Simulation summary

LDA on r2SCAN+rVV10 geometries gives a free-standing (100) slab of polar orthorhombic (Pca21) Hf0.5Zr0.5O2 with 6 cation layers (polar axis c, Hf and Zr in alternate planes, 1×2 cell, bare, doped with 1 Y for Hf and 1 interstitial H per 51 Å² cell, dopants in the middle layers) (remark: not checked against measurements; the doped film is only metastable) an Y solution energy with bixbyite Y2O3 and H2O as sources and monoclinic HfO2 as sink of -0.055 eV per Y.